First-principles data

- TiNb2Mo9 (space group Immm): r2SCAN+SOC theoretical E_g 0.00 eV
- TaInO4 (space group Cmcm), (001) biaxial strain, ε = -1.6%: r2SCAN theoretical E_g 3.60 eV
- chalcopyrite MgSiP2: HSE06 theoretical E_g 1.99 eV [experiment: band gap = 2.03 eV (chalcopyrite, 298 K, pseudodirect, E perpendicular to c, photoconductivity)]
- Zn4PbTe5 (space group I-4m2): PBE0 theoretical E_g 1.94 eV
- Sc8AsP3Se4 (space group R-3m): MS0 theoretical E_g 0.00 eV
- Sn2InCuO6 (space group R3), +1% strain applied along the [11-20] axis: r2SCAN theoretical E_g 0.00 eV
- NaHCl2 (space group Pnnm), +3% strain applied along the [010] axis: DD-PBE0 theoretical E_g 8.78 eV
- BiTeSe3 (space group P21/m), 1.5 GPa: PBEsol theoretical E_g 0.00 eV
- CO2 (space group P42/mnm), 0.5 GPa: DD-r2SCANH theoretical E_g 11.84 eV
- Pb3HgS4 (space group P1): AM05 theoretical E_g 0.77 eV
- Pt6CrMo (space group P4/mmm), (100) biaxial strain, ε = +3%: PBEsol+DMFT theoretical E_g 0.00 eV
- NbGe2 (space group I4/mmm), (001) biaxial strain, ε = -0.75%: HSE06 theoretical E_g 0.00 eV [experiment: unstrained NbGe2 (CrSi2 type, P6222): band gap = 0 eV (metallic, no gap)]